First-principles data

* SnPbTi2O6 [I4mm]: mBJ reciprocal of the direction-averaged inverse hole effective mass 0.797 m_e